Computed values

When HfO₂(100) (P4₂/nmc)/Mg₃BN₃(101̄0) (P6₃/mmc) is calculated with r²SCAN+rVV10 with HSE06 band edges, the valence band lineup (HfO₂ measured from Mg₃BN₃) is -2.11 eV and the conduction band lineup (HfO₂ measured from Mg₃BN₃) is 1.61 eV. When I-42m Cu2CdSnTe4(001) on P63/mmc BN(0001) is calculated with r²SCAN+rVV10 with HSE06 band edges, the valence band lineup (Cu₂CdSnTe₄ measured from BN) is 1.96 eV and the conduction band lineup (Cu₂CdSnTe₄ measured from BN) is -3.04 eV. When CaTe(100) (Fm3̄m)/KNO₃(112̄0) (R3m) is calculated with r²SCAN+rVV10 with HSE06 band edges, the valence band lineup (CaTe measured from KNO₃) is 3.79 eV and the conduction band lineup (CaTe measured from KNO₃) is 0.76 eV. We ran r²SCAN+rVV10 with HSE06 band edges on Bi₂Se₃O₁₀(100) (C2/c)/BiCuS₂(100) (Pnma) and found that its valence band lineup (Bi₂Se₃O₁₀ measured from BiCuS₂) is -2.99 eV. When P4/nmm CaHI(001) on Fdd2 Au2O3(110) is calculated with r²SCAN+rVV10 with HSE06 band edges, the valence band lineup (CaHI measured from Au₂O₃) is 0.57 eV and the conduction band lineup (CaHI measured from Au₂O₃) is 1.99 eV. When La₂SiO₅(101̄) (P2₁/c)/LaSb₅O₁₂(101̄4) (R3̄m) is calculated with r²SCAN+rVV10 with HSE06 band edges, the valence band lineup (La₂SiO₅ measured from LaSb₅O₁₂) is -0.22 eV and the conduction band lineup (La₂SiO₅ measured from LaSb₅O₁₂) is 1.32 eV. When CdSnP₂(100) (I4̄2d)/MgGeAs₂(100) (I4̄2d), fit 2 is calculated with r²SCAN+rVV10 (remark: not checked against measurements), the valence band lineup (CdSnP₂ measured from MgGeAs₂) is 0.00 eV and the conduction band lineup (CdSnP₂ measured from MgGeAs₂) is -0.38 eV. When PbTiO₃(100) (P4mm)/RuTe₂(100) (Pa3̄) is calculated with r²SCAN+rVV10 with HSE06 band edges, the valence band lineup (PbTiO₃ measured from RuTe₂) is -0.27 eV and the conduction band lineup (PbTiO₃ measured from RuTe₂) is 1.89 eV. When P63/mmc InGaO3(0001) on R-3m MgB9N(0001) is calculated with r²SCAN+rVV10 with HSE06 band edges, the valence band lineup (InGaO₃ measured from MgB₉N) is -3.49 eV and the conduction band lineup (InGaO₃ measured from MgB₉N) is -2.54 eV. When MgPSe₃(0001) (R3̄)/InN(112̄0) (P6₃mc) is calculated with r²SCAN+rVV10 with HSE06 band edges, the valence band lineup (MgPSe₃ measured from InN) is -1.02 eV and the conduction band lineup (MgPSe₃ measured from InN) is 1.30 eV. We ran r²SCAN+rVV10 with HSE06 band edges on Cu₂ZnGeS₄(110) (I4̄2m)/LiO(112̄0) (P6₃/mmc) and found that its valence band lineup (Cu₂ZnGeS₄ measured from LiO) is 0.78 eV and its conduction band lineup (Cu₂ZnGeS₄ measured from LiO) is -1.92 eV. When ZnP₂(001) (P4₃2₁2)/K₂Te(111) (Fm3̄m) is calculated with r²SCAN+rVV10 with HSE06 band edges, the valence band lineup (ZnP₂ measured from K₂Te) is 0.80 eV and the conduction band lineup (ZnP₂ measured from K₂Te) is 0.15 eV. We ran r²SCAN+rVV10 with HSE06 band edges on BaTiF₆(112̄0) (R3̄m)/Ga₂O₃(0001) (R3̄c) and found that its valence band lineup (BaTiF₆ measured from Ga₂O₃) is -3.45 eV and its conduction band lineup (BaTiF₆ measured from Ga₂O₃) is -1.44 eV. We ran r²SCAN+rVV10 with HSE06 band edges on Pnma Ca2Si(001) on R-3m CdCN2(01-12) and found that its valence band lineup (Ca₂Si measured from CdCN₂) is 1.98 eV and its conduction band lineup (Ca₂Si measured from CdCN₂) is -0.94 eV. When CdSnAs₂(100) (I4̄2d)/CuI(100) (F4̄3m), fit 2 is calculated with r²SCAN+rVV10 (remark: not checked against measurements), the valence band lineup (CdSnAs₂ measured from CuI) is 0.10 eV and the conduction band lineup (CdSnAs₂ measured from CuI) is -1.43 eV. We ran r²SCAN+rVV10 with HSE06 band edges on RbGeI₃(110) (Pm3̄m)/RbO(001) (Immm) and found that its valence band lineup (RbGeI₃ measured from RbO) is 0.32 eV and its conduction band lineup (RbGeI₃ measured from RbO) is -2.82 eV.